Simulation summary

diamond cubic Si (space group Fd-3m), Sn on Si's site next to interstitial F, net spin 1 μB at charge 0 and 0 μB at charge -1, in a metastable form at charge 0; HISS + one-dimensional multiphonon theory with HSE06 coupling (remark: one charge is never the lowest (negative U); from an extrapolated curve; near or past the s-wave limit, so it only shows fast capture; such values missed their lab check badly, and real capture can be far faster); direct multiphonon capture cross-section at 300 K (hole capture at charge -1) 1.2e-13 cm²